Calculated properties

## TiSi2 (space group Fddd), Ni dissolved, chemical potentials bounded by the elemental phases or spontaneous vacancy formation, competing compounds not considered
r2SCAN results
remark: this method missed its lab check
equilibrium activation energy Q for diffusion via Si vacancies in the Ti-rich limit, measured from its lowest-energy site: 2.07 eV
equilibrium activation energy Q for diffusion via Si vacancies in the Si-rich limit, measured from its lowest-energy site: 3.62 eV